With r²SCAN, we obtain for Ca2AgGa [Amm2, orthorhombic] an elastic constant C44 of 15.2 GPa, an elastic constant C55 of 17.8 GPa and an elastic constant C66 of 25.3 GPa.
Calculations on CuFe2V3O12 [P-1, triclinic] with HSE06 yield a calculated band gap of 1.9 eV.
With r²SCAN, we obtain for In13Sn3 [Amm2, orthorhombic] an average Bader volume of In of 26.3 Å³ and an average Bader volume of Sn of 28.7 Å³.
With r²SCAN, we obtain for Hf3MnIr2 [P4/mmm] a real part of the dielectric function at 633 nm of 6.6 and an imaginary dielectric function ε_2(633 nm) of 20.
Calculations on Ba2Au4In3Sb [P-4m2, tetragonal] with r²SCAN yield a plasma energy of 3.62 eV, an RMS Fermi velocity of 4.57 ×10⁵ m/s, an electrical resistivity times electron MFP of 19.5 ×10⁻¹⁶ Ω m², a smallest intraband plasma frequency of 2.11 eV, a ħω_p (max) of 4.17 eV and a figure of merit ρλ along the optimal transport axis of 14.8 ×10⁻¹⁶ Ω m².
With r²SCAN+U, we obtain for K3PuO4 [Cmmm, orthorhombic] an average Bader volume of K of 19.8 Å³, an average Bader volume of Pu of 15.7 Å³ and an average Bader volume of O of 16.5 Å³.
With r²SCAN, we obtain for LiAgPuS3 [P21/m, monoclinic] a hole effective mass along the a axis of 1.1 m_e, a hole mass along the b-axis of 2.6 m_e and a hole effective mass perpendicular to the ab plane of 28 m_e.
Calculations on Ag2FeAlO4 [P-3m1, trigonal] with r²SCAN+U yield a valence-band separation E_v1 − E_v2 within the VBM spin channel of 0.00 eV.
Calculations on EuMg2Al2N4 [Cm] with HSE06 yield a calculated band gap of 1.9 eV.
Calculations on CaMgPuN3 [P21/m, monoclinic] with r²SCAN yield a saturation magnetization of 0.44 T and a spin polarisation P(E_F) of 100 %.
Calculations on La6RuIr2Pt [R3] with r²SCAN yield a mean interband ε″ (800–2500 nm) of 29.
With r²SCAN+rVV10 shifted to the HSE06 gap, we obtain for K5CuO2Se [P4/mmm] a refractive index n (λ → ∞) of 1.75, an ε_inf of 3.05, a n(589 nm) of 1.81, a birefringence Δn at long wavelengths of 0.029, a refractive-index anisotropy at 589 nm of 0.038 and a direct-transition absorption onset at α = 1 × 10⁴ cm⁻¹ of 3.05 eV.
Calculations on BeCdSi2As4 [I-4, tetragonal] with r²SCAN yield a 4d orbital population per Cd atom (occupied states) of 10, an occupied Cd 4d band center relative to the valence band maximum of -8.41 eV, a 3p orbital population per Si atom (occupied states) of 2.4, a 4s orbital population per As atom (occupied states) of 1.5, an occupied As 4s band center relative to the valence band maximum of -11.08 eV and a 4p orbital population per As atom (occupied states) of 3.8.
With r²SCAN+rVV10, we obtain for GeAsSe [Pnna] a band gap pressure coefficient of -76.2 meV/GPa, a calculated V(dE_g/dV) of 1.72 eV, a calculated direct-gap volume deformation potential a_V of 2.85 eV and an inverse volume compressibility of 22.5 GPa.
Calculations on BaLa8Co4 [I4/m, tetragonal] with r²SCAN yield an abs(C_Q) for Co of 33.0 MHz and a max. NQR freq. (Co) of 7.06 MHz.
With r²SCAN, we obtain for BaNiIrZn [R3m, rhombohedral] a lightness (L*) of 74, a CIE a* of 3, a CIELAB b* (+ yellow, − blue) of -1 and a chroma (C*_ab) of 3.
Calculations on Ti5P2Te4 [R-3m, rhombohedral] with r²SCAN+rVV10 yield an incompressibility of 62 GPa.
Calculations on La3Ru [Cmcm] with r²SCAN yield a mass per unit volume of 6.80 g/cm3.
With r²SCAN, we obtain for MnPd3Ag2 [Cmmm, orthorhombic] a largest magnetic moment from the spin density integrated over an atomic sphere of 4.17 μB.
Calculations on LiAuI4 [P21/c] with r²SCAN+rVV10 yield a shear elastic modulus of 8.5 GPa, an elastic modulus of 22.0 GPa, a Poisson's ratio of 0.29, a mass per unit volume of 5.93 g/cm3, an inverse volume compressibility of 17.0 GPa and a universal anisotropy index A^U of 0.88.
With r²SCAN, we obtain for Y7PdS5 [Cmcm, orthorhombic] an atomic volume of 23 Å3/atom.
Calculations on Ni2SnTe [P-6m2, hexagonal] with r²SCAN yield an absorption cross section per particle volume (C_abs/V) for a small sphere immersed in water, 400 to 700 nm of 15 μm²/μm³ and an absorption cross section per particle volume (C_abs/V) for a small sphere immersed in water, 700 to 1350 nm of 5.7 μm²/μm³.
Calculations on Ag2Au5Al2 [C2/m] with r²SCAN yield a first-neighbor distance r(Au–Al) of 2.57 Å and a first-neighbor distance r(Ag–Au) of 2.82 Å.
Calculations on K4NpPu3S8 [R-3m] with r²SCAN+rVV10 shifted to the HSE06 gap yield a refractive index n (λ → ∞) of 2.37, an ε_inf of 5.63, a n(589 nm) of 2.23, a birefringence Δn at long wavelengths of 0.368, a refractive-index anisotropy at 589 nm of 0.069 and a direct-transition absorption onset at α = 1 × 10⁴ cm⁻¹ of 1.69 eV.
With r²SCAN, we obtain for YAlS3 [Pnma, orthorhombic] an energy separation between the two highest valence bands of 0.05 eV.
Calculations on UNi2P2 [I4/mmm, tetragonal] with r²SCAN yield a real part of the dielectric function at 633 nm of -2.3 and an imaginary dielectric function ε_2(633 nm) of 20.
With r²SCAN, we obtain for Ta5Fe4P4 [I4/m, tetragonal] an avg. Bader charge (Ta) of 1.08 e, an avg. Bader charge (Fe) of 0.16 e and an avg. Bader charge (P) of -1.50 e.
Calculations on BaSbBr [P21/m] with r²SCAN+rVV10 yield an incompressibility of 35 GPa.
With r²SCAN, we obtain for Ti4CrCo10Ge5 [R-3m, rhombohedral] a magnetic moment of 0.6 μB per atom.
Calculations on MgRuRhSi [F-43m] with r²SCAN yield a shear elastic modulus of 108 GPa, an elastic modulus of 277 GPa, a Poisson's ratio of 0.28, a mass per unit volume of 8.12 g/cm3, an inverse volume compressibility of 209 GPa and a universal anisotropy index A^U of 0.14.
Calculations on Pd4Ag3Zn2 [C2/m, monoclinic] with r²SCAN yield a plasma energy of 6.23 eV, an RMS Fermi velocity of 8.81 ×10⁵ m/s, an electrical resistivity times electron MFP of 12.1 ×10⁻¹⁶ Ω m², a smallest intraband plasma frequency of 5.39 eV, a ħω_p (max) of 7.13 eV and a figure of merit ρλ along the optimal transport axis of 9.83 ×10⁻¹⁶ Ω m².
Calculations on TlAg2MoBr8 [P-1, triclinic] with r²SCAN+U+rVV10 yield an occupied Mo 4d band center relative to the valence band maximum of -3.31 eV, a 4p orbital population per Br atom (occupied states) of 5.3 and an occupied Br 4p band center relative to the valence band maximum of -2.73 eV.